- Ti₆Al₃C₂N (space group P6₃22): LDA (remark: doubtful: it includes the strain energy of another functional's geometry) formation energy -1.05 eV per atom
- Mg₆Rh₂Pt (space group P-3m1): LDA density of states within about 0.4 eV of the Fermi level 0.338 states/eV per atom